{"formula": "single O vacancy near where noncrystalline Al₂O₃ meets the (112̄0) face of ZnO", "case": "ZnO side of interface 2, depth 2.4 Å, 4 Zn first neighbours", "xc": "TASK", "remark": "one site in one model; not converged with the cell's size; the same calculation in HSE06 missed its lab check", "E(+2/0) − EV, with EV of ZnO [eV]": 0.90}